At the ωB97M-V/SMD//B3LYP-D4 level, the formation of Zr(OH)3(OS(O)2(OH)) and Zr(OH)4 from Zr(OH)3(OZr(OH)3) and H2SO4 in water (purely implicit solvation in pure water, undissociated molecules at 1 M) (remark: checked against only a few measurements) shows a G(products) − G(reactants) at 25 °C of -33.4 kJ/mol and an electronic energy of reaction of -26.9 kJ/mol.

According to LC-ωPBE-D3(BJ)/SMD//B3LYP-D4, H2O2 + Si(OH)(SiH3)3 → H2O + Si(OH)(SiH3)2(OSiH3) (in water) (purely implicit solvation in pure water, undissociated molecules at 1 M) (remark: checked against only a few measurements) has a G(products) − G(reactants) at 25 °C of -505.8 kJ/mol.

At the ωB97M-V/C-PCM//B3LYP-D4 level, H2O + SiH2(OSiH3)2 → SiH2(OH)(OSiH3) + SiH3(OH) (in water) (purely implicit solvation in pure water, undissociated molecules at 1 M) (remark: checked against only a few measurements) shows a G(products) − G(reactants) at 25 °C of 3.8 kJ/mol.

According to LC-ωPBE-D3(BJ)/SMD//B3LYP-D4, the aqueous reaction HF + SiCl(OH)2(NHSiH3) → SiH3(NH2) + SiFCl(OH)2 (undissociated molecules at 1 mol/L in pure water, no explicit solvent) (remark: checked against only a few measurements; the continuum hydrates HF too weakly) has a G(products) − G(reactants) at 25 °C of -55.8 kJ/mol.

At the LC-ωPBE-D3(BJ)/SMD//B3LYP-D4 level, HCl + GeF(OH)3 → HF + GeCl(OH)3 (in water) (purely implicit solvation in pure water, undissociated molecules at 1 M) (remark: checked against only a few measurements; the continuum hydrates HF too weakly) shows a G(products) − G(reactants) at 25 °C of -3.2 kJ/mol.

At the ωB97M-V/SMD//B3LYP-D4 level, H2O + Si(OSiH3)3(NHSiH3) → SiH3(NH2) + Si(OH)(OSiH3)3 (in water) (purely implicit solvation in pure water, undissociated molecules at 1 M) (remark: checked against only a few measurements) shows a G(products) − G(reactants) at 25 °C of -34.3 kJ/mol and an electronic energy of reaction of -17.4 kJ/mol.

At the r2SCAN-D4/SMD//B3LYP-D4 level, HF + SiF3(GeH3) → SiF4 + GeH4 (in water) (purely implicit solvation in pure water, undissociated molecules at 1 M) (remark: checked against only a few measurements; the continuum hydrates HF too weakly) shows a G(products) − G(reactants) at 25 °C of -118.3 kJ/mol.

According to LC-ωPBE-D3(BJ)/SMD//B3LYP-D4, the formation of Ta(O)(OH)2(OC(O)(CH3)) and Ta(O)(OH)3 from Ta(O)(OH)2(OTa(O)(OH)2) and CH3COOH in water (purely implicit solvation in pure water, undissociated molecules at 1 M) (remark: checked against only a few measurements) has a G(products) − G(reactants) at 25 °C of 28.1 kJ/mol.